DFT results

Within GGA-PBEsol, monoclinic Hg₄Zn₅CdS₆Te₄ in Cm, no. 8 is found to have an energy relative to the composition-weighted average of Hg₂Cd₃S₃Te₂ and Hg₂Zn₃S₃Te₂ in their R3m forms of -2.046 meV atom⁻¹.
monoclinic Hg₄ZnCd₅S₆Te₄ in Cm, no. 8 was studied in HSE06 hybrid DFT (remark: doubtful: it includes the strain energy of another functional's geometry), where its energy relative to the composition-weighted average of Hg₂Cd₃S₃Te₂ and Hg₂Zn₃S₃Te₂ in their R3m forms equals -9.847 meV atom⁻¹.